First-principles data

compound, system, method, remark, nuclear quadrupole coupling constant C_Q of ⁶⁷Zn [MHz]
a-InGaZnO4 (cooling rate 3 K/ps), "Zn atom (bonded to 4 O at 1.92 to 2.06 Å), melt-quench model no. 5, without defects", r2SCAN with semicore states, such values missed their lab check; a learned potential made the glass, 25.2